Q: What does DD-RSH-CAM give for chalcopyrite ZnSiN<sub>2</sub> (at 1.5 GPa)?
A: The calculated minimum direct band gap is 5.560 eV.